Computed values

A defect pair of silicon at the zirconium position and tantalum at the zirconium position (Si_Zr–Ta_Zr) in monoclinic ZrO2 (charge 0, spin 1/2, about C1 symmetry, nucleus: Zr with 7 O at 2.04 to 2.28 Å, 3.47 Å from the atom with the most spin) was studied in r2SCAN on HSE06 geometries (remark: not checked against measurements; this charge is never the stable one), where its quadrupole coupling eQVzz/h of ⁹¹Zr equals -18.4 MHz.
Al on Zr's site next to C on O's site in HfZrO4 (Pc) (polar orthorhombic phase, Hf and Zr in alternate (001) planes, charge 0, spin 1/2, on the O site with 1 Hf and 2 Zr at a mean 2.11 Å, about C1 symmetry, nucleus: Zr with 7 O at 2.11 to 2.29 Å, 3.09 Å from the atom with the most spin) was studied in r2SCAN on HSE06 geometries, where its quadrupole coupling eQVzz/h of ⁹¹Zr equals 15.2 MHz and its net spin on the atom (in its Voronoi cell) equals 0.010 electrons.
Within r2SCAN on HSE06 geometries, a defect pair of nitrogen at the oxygen position and phosphorus at the silicon position (N_O–P_Si) in zircon-type ZrSiO4 (charge -1, spin 1/2, about C1 symmetry, nucleus: Zr with 8 O at 2.20 to 2.32 Å, with the most spin) (remark: not checked against measurements; this charge is never the stable one) is found to have a quadrupole coupling eQVzz/h of ⁹¹Zr of -45.5 MHz.